[PBE+D3(BJ)] tetragonal Ca4PSbO (space group I4mm), +1.6% equibiaxial strain in (001), other strain components zero: mean electron mass = 0.24 electron masses
[DFT-PBE] monoclinic YAlO3 (space group Cc): mean electron mass = 0.50 electron masses
[DFT-PBE] rhombohedral MgSiO3 (space group R32), uniaxial [1-100] strain of +1.2%: mean electron mass = 0.37 electron masses
[DFT (LDA)] triclinic Na2ZnSnO4 (space group P1): mean electron mass = 0.30 electron masses
[DFT-PBEsol] tetragonal InGa2PAs2 (space group I-4m2): mean electron mass = 0.03 electron masses
[AM05] monoclinic Ga2AlAs3 (space group Cm): mean electron mass = 0.05 electron masses
[GLLB-SC] monoclinic SiWO5 (space group Pm), +0.5% (001) biaxial strain (remark: doubtful): mean electron mass = 1.78 electron masses
[r2SCAN+rVV10] alpha-PbO (space group P4/nmm): mean electron mass = 0.32 electron masses